Simulation summary

Formula & Symmetry & System & Functional & Remark & Result \\
\hline
MoWO6 & - & sheet, strained +0.8% along both in-plane axes & HSE06@PBE & - & calculated band-gap energy 3.19 eV \\
perovskite BaZrS3 & Pnma & -3% biaxial strain in the (010) plane & GGA-PBEsol & - & average electron effective mass 0.25 m₀ \\
Ge3Si7 & R3m & - & GGA-PBEsol & doubtful: the gap is so narrow that the bands may be inverted & hole conductivity effective mass (directional harmonic mean) 0.164 m₀ \\
Ga2InBAs4 & Pm & +3.6% biaxial strain in the (001) plane & GGA-PBEsol & doubtful: the gap is so narrow that the bands may be crossed or inverted & calculated lowest direct band-gap energy E_dir 0.117 eV \\